| Compound | System | Functional | Remark | Shortest interfacial F–Al bond, adsorbate F to surface Al [Å] |
|---|---|---|---|---|
| atomic F adsorbed on Al-terminated Al3Ta(110) precovered with 8.6 F per nm² | 1.4 nm² cell | rev-vdW-DF2 | the surface itself rearranges | 1.67 |